Simulation summary

CdGePAs in Cc, (010) surface, film 12.4 angstroms in thickness; HSE06 hybrid DFT; surface formation energy: 0.62 J/m2
K4H3F in I4/mmm, (100) surface, film 8.2 angstroms in thickness; HSE06 hybrid DFT; surface formation energy: 0.15 J/m2
ordered In0.5Ga0.5Bi in C2/m, (110) surface, film 12.8 angstroms in thickness; DFT (PBEsol); surface formation energy: 0.46 J/m2
Mg2NiAg in Fm-3m, (110) surface, film 8.9 angstroms in thickness; PET-OMat-S (machine-learned potential); surface formation energy: 0.97 J/m2
TiTa2Ru4Al in R-3m, (11-20) surface, 8.7 Å film; DFT (PBEsol); surface formation energy: 2.70 J/m2
BaNiGe in Cmce, (001) surface, film 15.4 angstroms in thickness; DFT (PBEsol); surface formation energy: 1.16 J/m2
Ca2Pd3 in P4/mbm, (100) surface, film 3.5 angstroms in thickness; MACE-MPA-0 (machine-learned potential); surface formation energy: 0.85 J/m2
BaTiPt in P4/nmm, (100) surface, 11.3 Å film; HSE06 hybrid DFT (remark: doubtful: it includes the strain energy of another functional's geometry); surface formation energy: 0.97 J/m2
In2Ga3AsSb4 in Imm2, (010) surface, film 8.8 angstroms in thickness; r²SCAN+D4 (remark: doubtful: it includes the strain energy of another functional's geometry); surface formation energy: 0.61 J/m2
MgY2Se3 in I4/mmm, (100) surface, 7.9 Å film; DFT-LDA (remark: doubtful: it includes the strain energy of another functional's geometry); surface formation energy: 1.15 J/m2
Y5AuTe4 in I4/m, (001) surface, film 6.1 angstroms in thickness; PET-OMAD-S (machine-learned potential); surface formation energy: 0.50 J/m2
MgAg2TiS4 in I-4, (100) surface, film 11.3 angstroms in thickness; r²SCAN+D3(BJ)-ATM (remark: doubtful: it includes the strain energy of another functional's geometry); surface formation energy: 0.65 J/m2
TaSiP in P4/nmm, (100) surface, 10.2 Å film; DFT (PBEsol); surface formation energy: 2.22 J/m2
BaBiS2F in P4/nmm, (100) surface, film 4.2 angstroms in thickness; DFT-LDA (remark: doubtful: it includes the strain energy of another functional's geometry); surface formation energy: 0.42 J/m2
Ag4Al3 in C2/m, (001) surface, film 13.0 angstroms in thickness; HSE06 hybrid DFT (remark: doubtful: it includes the strain energy of another functional's geometry); surface formation energy: 0.84 J/m2
BaFe2Si2 in I4/mmm, (101) surface, film 3.8 angstroms in thickness; HISS (remark: doubtful: it includes the strain energy of another functional's geometry); surface formation energy: 0.16 J/m2
Ti3Se4 in C2/m, (010) surface, film 8.7 angstroms in thickness; optB88-vdW (remark: doubtful: it includes the strain energy of another functional's geometry); surface formation energy: 0.90 J/m2
HfNb4N5 in I4/m, (100) surface, film 3.5 angstroms in thickness; r2SCAN meta-GGA; surface formation energy: 1.73 J/m2
ordered K0.8Na0.2At in R-3m, (11-20) surface, film 10.0 angstroms in thickness; HSEsol (remark: doubtful: it includes the strain energy of another functional's geometry); surface formation energy: 0.17 J/m2
SrCa2Pd2 in P4/mbm, (100) surface, 3.9 Å film; WC (remark: doubtful: it includes the strain energy of another functional's geometry); surface formation energy: 0.87 J/m2
Nb2CSi in P6_3/mmc, (11-20) surface, film 8.0 angstroms in thickness; r2SCAN meta-GGA; surface formation energy: 2.51 J/m2
Ta3C2 in R-3m, (11-20) surface, film 10.9 angstroms in thickness; HSE06 hybrid DFT (remark: doubtful: it includes the strain energy of another functional's geometry); surface formation energy: 3.79 J/m2
Ti5Ru4Rh in P4/mmm, (110) surface, 4.3 Å film; r2SCAN meta-GGA; surface formation energy: 2.41 J/m2
cadmium metastannate (CdSnO3) in P2_1/m, (010) surface, film 8.1 angstroms in thickness; r2SCAN meta-GGA; surface formation energy: 1.24 J/m2